Computed values

transition-state theory on rev-vdW-DF2//r2SCAN+rVV10 (no better than guessing on published processes) predicts that the initial uptake of tetraisopropoxohafnium with no inhibitor on pristine Cu(111) compared to a-TiO2 with a surface OH density of 4.1 per nm² (10 Pa precursor partial pressure) (remark: this method missed its lab check on sticking probabilities; first steps on ideal surfaces, not a film's selectivity; one patch of a glass that a learned potential made; the limits are for a further step that takes 1 s or no time; this approach missed its lab check on selectivity; uptake on Cu(111) may be too high; uptake on TiO2 may be too high) has a lower bound on log10 of the ratio of uptake rates, Cu(111) to TiO2, at 150 °C of -1.2, a lower bound on log10 of the ratio of uptake rates, Cu(111) to TiO2, at 250 °C of -2.4 and a lower bound on log10 of the ratio of uptake rates, Cu(111) to TiO2, at 350 °C of -3.1.